crystal & symmetry & system & theory & remark & result \\
\hline
4H-SiC & P63mc & Ti on Si's site next to interstitial N, 4H polytype, charge 0, spin 1/2, on the quasi-cubic site of Si, about Cs symmetry, nucleus: Ti with 1 N at 1.92 Å and 4 C at 2.01 to 2.06 Å, part of the defect, 1.92 Å from the atom with the most spin & r²SCAN on HSE06 geometries & not checked against measurements & nuclear quadrupole coupling constant C$_Q$ of ⁴⁷Ti -48.5 MHz \\
antiferrodistortive STO & - & Cr dopant on a Ti site, charge -1, spin 3/2, about C1 symmetry, nucleus: Ti with 6 O at 1.86 to 2.05 Å, 3.84 Å from the atom with the most spin, mean of 3 alike & DD-PBE0 on HSE06 geometries & not checked against measurements; some of the distortion may be the host's own; its structure isn't quite that of the measured centre & nuclear quadrupole coupling constant C$_Q$ of ⁴⁷Ti 3.47 MHz \\
HfO2 & Pca21 & Si on Hf's site next to Ti on Hf's site, charge -3, spin 3/2, about C1 symmetry, nucleus: Ti with 7 O at 2.19 to 2.40 Å, part of the defect and with the most spin & hybrid DFT (HSE06) & not checked against measurements; a state with opposed spins is lower; the ground state is unsure; the electron may be partly the host's own & nuclear quadrupole coupling constant C$_Q$ of ⁴⁷Ti -25.0 MHz; asymmetry parameter η 0.50 \\
β-silicon nitride & P6$_3$/m, No. 176 & Ti dopant on a Si site neighboring a C dopant on a Si site, charge +1, spin 1/2, about C1 symmetry, nucleus: Ti with 4 N at 1.85 to 1.97 Å, part of the defect, 3.33 Å from the atom with the most spin & PBEsol on HSE06 geometries & not checked against measurements & nuclear quadrupole coupling constant C$_Q$ of ⁴⁷Ti 39.0 MHz \\
rutile titanium dioxide & P4$_2$/mnm, No. 136 & Ta dopant on a Ti site, charge 0, spin 1/2, about C2v symmetry, nucleus: Ti with 6 O at 1.92 to 2.00 Å, 3.56 Å from the atom with the most spin, mean of 2 alike & r²SCAN on HSE06 geometries & not checked against measurements; the defect's images may have set the spin's place & nuclear quadrupole coupling constant C$_Q$ of ⁴⁷Ti -13.5 MHz \\
hafnon (hafnium silicate) & - & Ti dopant on a Hf site neighboring a F dopant on an O site, charge 0, spin 1/2, about Cs symmetry, nucleus: Ti with 7 O at 2.01 to 2.33 Å, part of the defect and with the most spin & PBEsol on HSE06 geometries & not checked against measurements; the sign means little, as η is near 1 & nuclear quadrupole coupling constant C$_Q$ of ⁴⁷Ti -35.4 MHz \\
ordered Hf$_{0.5}$Zr$_{0.5}$O$_2$ & Pc, No. 7 & Ti dopant on a Hf site neighboring an Al dopant on a Zr site, polar orthorhombic phase, Hf and Zr in alternate (001) planes, charge 0, spin 1/2, about C1 symmetry, nucleus: Ti with 7 O at 1.89 to 2.60 Å, part of the defect, 3.21 Å from the atom with the most spin & r²SCAN on HSE06 geometries & not checked against measurements; a lower, rearranged state exists & nuclear quadrupole coupling constant C$_Q$ of ⁴⁷Ti 42.2 MHz \\
magnesium oxide (MgO) & - & Ti dopant on a Mg site neighboring a N dopant on an O site, charge -1, spin 1, about C2 symmetry, nucleus: Ti with 1 N at 2.08 Å and 5 O at 2.19 to 2.20 Å, part of the defect and with the most spin & DD-PBE0 on HSE06 geometries & not checked against measurements & nuclear quadrupole coupling constant C$_Q$ of ⁴⁷Ti 34.1 MHz \\